Calculated properties

## monoclinic zirconium dioxide (space group P2_1/c, No. 14), interstitial C, N↑ − N↓ equivalent to 1 μB at q = -1 and 0 μB at q = -2, higher-lying local minimum at q = -1
DD-r2SCAN results
remark: one charge is never the lowest (negative U); the host also self-traps holes; such values missed their lab check
emission FWHM at 0 K for hole capture in charge state -2: 0.55 eV

## amorphous In-Ga-Zn oxide (In:Ga:Zn = 1:4:1), Ga atom (bonded to 5 O; 2.78 Å from the defect) at interstitial H (charge +1; as a hydroxyl; nearest metals Ga at 2.4 Å, Ga at 2.4 Å, Zn at 2.4 Å, Ga at 2.8 Å and Zn at 3.1 Å)
DFT-r2SCAN results
remark: not checked against measurements; a learned potential made the glass; without the cell's charged background, about 0.2 eV higher per unit of positive charge; with the core hole its sign may differ
initial-state Ga 1s binding energy relative to the average for gallium in the defect-free film: 0.01 eV
Ga 1s binding energy shift in the initial-state approximation, relative to the same atom without the defect: 0.08 eV

## Pd migration in bulk Cu
DFT-PBEsol results
remark: the same calculation in r2SCAN missed its lab check
E(substitutional Pd) − E(most stable Pd state there): 0.00 eV
energy of the Pd–vacancy pair on the Cu lattice sites above the Pd ground-state configuration there: 1.23 eV

## In solute at the Σ13 (31-40)/[0001] symmetrical tilt grain boundary of hcp Ru, Ru substitutional site, 2.2 Å off the boundary plane, 1 solute/0.83 nm²
DFT-r2SCAN results
remark: this method missed its lab check
segregation energy relative to a substitutional site in bulk Ru (negative = favorable segregation): -0.72 eV

## amorphous indium gallium zinc oxide with an atomic ratio of In:Ga:Zn = 2:1:3, Zn atom (bonded to 4 O; 3.84 Å from the defect) at an O vacancy holding one H (charge +1; as H on metal; the missing O was bonded to 3 In and 1 Zn; nearest metals In at 2.0 Å, Zn at 2.3 Å, In at 2.4 Å, In at 2.5 Å and Zn at 2.8 Å)
DFT-r2SCAN results
remark: not checked against measurements; a learned potential made the glass; without the cell's charged background, about 0.2 eV higher per unit of positive charge; with the core hole its sign may differ
initial-state Zn 1s binding energy relative to the average for zinc in the defect-free film: 0.45 eV
Zn 1s binding energy shift in the initial-state approximation, relative to the same atom without the defect: -0.14 eV

## aqueous Al-As scission with OH⁻ as the etching species (Al(OH)2(H2O)-AsH2 cluster for AlAs), explicit solvation by 3 extra waters, 1 molar etchant, hydrolytic mechanism
PBE0-D3(BJ)/SMD//B3LYP-D4 results
remark: this method missed its lab check; includes the metal's uptake of water; the metal may hold too few waters
G(reactant complex) − G(separated reactants) at 25 °C: -64.1 kJ/mol
free energy of TS1 with respect to the isolated reactants, Al-As rupture, 25 °C: -39.7 kJ/mol
free energy of intermediate INT relative to the separated reactants, cleaved bond and no new ligand other than water on the metal, 25 °C: -57.2 kJ/mol
Gibbs free energy change from the separated reactants to the product complex at 25 °C: -119.7 kJ/mol

## zinc-blende ZnS(110), with one H2S for each top Zn, a third of them split into SH and H, recoil ejection of H2S from the surface, surface-normal impulse toward the vacuum on all of H2S, linked to the slab by 1 S–Zn bond, its S located 0.76 Å below the uppermost atom, 1.22 nm² cell at 0 K
PBEsol on r2SCAN geometries results
remark: not checked against measurements
rigid separation energy of neutral H2S from the surface (no atoms relaxed): 1.02 eV

## gas-phase electron-impact dissociative ionization TeCl(NiPr2) + e⁻ → NiPr2⁺ (rearranged) + TeCl + 2e⁻
r2SCAN-D4//ωB97X-D3(BJ) results
remark: not checked against measurements
0 K thermochemical threshold energy: 6.55 eV